At the DD-PBE0 on HSE06 geometries level, Ba on Hf's site next to interstitial Li in monoclinic HfO2 (space group P21/c) (charge 0, spin 1/2, about C1 symmetry, nucleus: O with 1 Li at 1.96 Å, 2 Hf at 2.00 to 2.09 Å, 1 O at 2.06 Å and 1 Ba at 2.51 Å, 2.06 Å from the atom with the most spin) (remark: this charge is never the stable one) shows a ¹⁷O isotropic hyperfine coupling constant of -66.7 MHz, a uniaxial hyperfine constant b of the oxygen-17 nucleus (A∥ = a + 2b) of -61.2 MHz, a C_Q(¹⁷O) of -4.80 MHz and an atomic spin population (Voronoi partitioning) of 0.360 electrons.